Computed values

(Ga, Ta) co-doped monoclinic ZrO2 (P21/c) with 6.25% Ga and 6.25% Ta on the cation sites, fully relaxed, single Zr28Ga2Ta2O64 SQS by r²SCAN (remark: not checked against measurements) -> relative energy with respect to the ferroelectric Pca2_1 phase -46.4 meV per formula unit
Hf0.5Zr0.5O2 + 12.5 at.% Yb (cation basis), orthorhombic Pbca, antipolar, with 3.12% of O sites empty to balance the dopant charge, fully relaxed, single Hf14Zr14Yb4O62 SQS by PBEsol (remark: not checked against measurements) -> relative energy with respect to the ferroelectric Pca2_1 phase -1.0 meV per formula unit
Ge-doped antipolar orthorhombic Pbca Hf0.5Zr0.5O2 with 6.25% of the cation sites occupied by Ge, fully relaxed, single Hf15Zr15Ge2O64 SQS by PBEsol (remark: not checked against measurements) -> relative energy with respect to the ferroelectric Pca2_1 phase 8.1 meV per formula unit
antipolar Pbca HfO2 co-doped with 6.25% Al and 6.25% Sc on the cation sublattice and charge-compensated by 3.12% vacancies on the O sublattice, fully relaxed, single Hf28Al2Sc2O62 SQS by r²SCAN (remark: not checked against measurements) -> relative energy with respect to the ferroelectric Pca2_1 phase -3.9 meV per formula unit
t-phase HfO2 (space group P42/nmc) with 3.12 cation% Lu and 3.12 cation% Ta, fully relaxed, single Hf30LuTaO64 SQS by PBEsol (remark: the same calculation in r2SCAN+rVV10 missed its lab check) -> relative energy with respect to the ferroelectric Pca2_1 phase 70.2 meV per formula unit
tetragonal (P42/nmc) phase of HfO2 doped with Sr on 6.25% of cation sites, with 3.12% of the O sites vacant for charge compensation, fully relaxed, single Hf30Sr2O62 SQS by PBEsol (remark: the same calculation in r2SCAN+rVV10 missed its lab check; the tetragonal cell is distorted, and is tetragonal only on average) -> relative energy with respect to the ferroelectric Pca2_1 phase -15.4 meV per formula unit
monoclinic (P21/c) ZrO2 with Sc on 6.25% of the cation sites and compensating vacancies on 1.56% of the O sites, stress-free, one quasi-random Zr30Sc2O63 cell by r²SCAN (remark: not checked against measurements) -> relative energy with respect to the ferroelectric Pca2_1 phase -50.8 meV per formula unit
Ti-doped antipolar orthorhombic Pbca HfO2 with 12.5% of the cation sites occupied by Ti, fully relaxed, single Hf28Ti4O64 SQS by LDA (remark: not checked against measurements) -> relative energy with respect to the ferroelectric Pca2_1 phase -15.6 meV per formula unit